Calculated properties

Compound & Symmetry & System & Theory & Remark & Result \\
\hline
Hf$_2$O$_9$Pb$_3$Zr & Amm2 & - & SCAN & - & m$_h$* (harmonic average over directions) 0.579 m₀ \\
OSeW & P$\bar{6}$m2 & -4.5% [0001] uniaxial strain & HSE06 & doubtful: the step to a band edge, which was taken from another method's bands, may not hold here & calculated band gap 0.00 eV \\